Hg2SO4 in C2 by r2SCAN, on the structure from HSE06 => electronic contribution to the dielectric constant (r2SCAN) 3.57
W3O6(BO3)2 in P2 by r2SCAN => volume 14.7 A^3/atom
LiCaHg in Imm2 by PBEsol => formation energy per atom -0.40 eV atom⁻¹
MgZnNBr in I212121 by r2SCAN => formation energy per atom -0.85 eV atom⁻¹
CaSn2P2 in R-3m by r2SCAN+rVV10 => density ρ 4.65 g cm⁻³, energy relative to competing phases -33 meV per atom, E_coh 3.86 eV atom⁻¹, total density of states (TDOS) at E_F 0.08 per eV per atom
Tm2UO6 in Immm by r2SCAN => density ρ 10.32 g cm⁻³, energy relative to competing phases -57 meV per atom
MgSnP2 in I-42d by r2SCAN => computed Kane energy E_P of the lowest direct interband transition 3.58 eV, computed optical absorption edge minus bandgap 0.11 eV
TlSbF6 in R-3 by DD-r2SCANH with spin-orbit coupling => minimum direct energy gap less the fundamental gap with the dielectric-dependent hybrid DD-r²SCANH 0.23 eV
LiBa(CO3)F in P-6c2 by HSE06+D3 => volume 12.7 A^3/atom
LiPt2Cu in R-3m by r2SCAN => magnetic moment per atom 0.00 μ_B/atom
La3BiO4Br4 in Pmm2 by HSE06 => computed minimum vertical gap between the valence and conduction bands 4.65 eV
RbZrCl5 in C2/m by r2SCAN+rVV10 => min. optical phonon freq. 42 cm⁻¹, highest Γ-point phonon frequency including LO–TO splitting 386 cm⁻¹
Cr3GeC in Cmcm, without spin polarization by r2SCAN => incompressibility 225 GPa
Tl2MoO4 in Fddd by HSE06 => computed minimum vertical gap between the valence and conduction bands 3.90 eV
Bi2Ir2O7 pyrochlore by r2SCAN => photon-energy span of the hyperbolic band 0.00 eV, minimum ħω_p over polarizations 2.72 eV, −ε′/ε″ (633 nm) 0.00, polarization contrast in reflectance at 633 nm 0 points, intermediate-to-maximum principal plasma frequency ratio 1, mean interband contribution to Im ε between 800 and 2500 nm 7.6
ScAl2B6 in P6/mmm by r2SCAN, from the optical spectrum => plasma frequency of the conduction electrons 5.76 eV
ordered Tc3SnSb1.5As4.5 in C2 by r2SCAN+rVV10 (remark: without LO-TO splitting) => highest-frequency Γ mode without LO–TO splitting 308 cm⁻¹
SrGa2I4 in Cmcm by r2SCAN+rVV10 => magnetic moment per atom 0.00 μ_B/atom
NaCuH3 in Pm-3m by isotropic Eliashberg theory in PBEsol => isotropic Eliashberg T_c 3.4 K
NaV2ReO9 in P4/n by r2SCAN (remark: without LO-TO splitting) => highest-frequency Γ mode without LO–TO splitting 1108 cm⁻¹
Ca2Ga2As2S in P-3m1 by r2SCAN => highest zone-centre vibrational wavenumber excluding the longitudinal-optical (LO) shift 283 cm⁻¹, frequency ω of the phonon with the highest infrared intensity 224 cm⁻¹, IR intensity ratio I_max/ΣI 47 %, integrated intensity of the strongest infrared band 1326 km/mol per formula unit, total IR intensity per unit volume 17.74 km/mol per Å³
BaMg2P2 in P-3m1 by r2SCAN => computed Kane energy E_P of the lowest direct interband transition 2.55 eV
GaSiS in R-3m by HSE06 => computed minimum vertical gap between the valence and conduction bands 1.85 eV, density ρ 3.12 g cm⁻³, energy relative to competing phases 24 meV per atom
GaTaO4 in P2/c, temperature: 300 by Boltzmann equation in PET-MAD, on a structure that the potential relaxed and DFT didn't => off-diagonal fraction κ_OD/κ_L at 300 K (phonon Boltzmann transport, MLFF) 5 %, four-phonon scattering fraction for heat-carrying phonons at 300 K (BTE, MLIP) 4 %, phonon MFP at 50% of cumulative κ_L at 300 K from the Boltzmann transport equation with an MLIP 33.2 nm, lattice thermal conductivity κ_a at 300 K (Boltzmann transport, ML potential) 10.31 W m-1 K-1, BTE-calculated LTC along the b axis at 300 K using a machine-learning force field (MLFF) 7.22 W m-1 K-1, c-axis κ_lat at 300 K from Boltzmann transport with a machine-learned force field 11.58 W m-1 K-1